Calculated properties

Crystal, Case, Functional, Remark, Isotropic ²⁹Si hyperfine coupling a [MHz], Axial ²⁹Si hyperfine coupling b (A∥ = a + 2b) [MHz]
4H-SiC, "Nb_{Si}, 4H polytype, charge 0, spin 1/2, on the quasi-cubic site of Si, about C1 symmetry, nucleus: Si with 4 C at 1.86 to 1.91 Å, 3.03 Å from the atom with the most spin", r²SCAN on HSE06 geometries, not fully relaxed; the isotropic part lacks core polarization, -62.6, -1.73
Si, "Cu_{i}, charge 0, spin 1/2, about Td symmetry, nucleus: Si with 4 Si at 2.35 to 2.36 Å, 4.78 Å from the atom with the most spin, mean of 4 alike", HSE, probably depends on the cell's size; the isotropic part lacks core polarization, -66.5, -2.11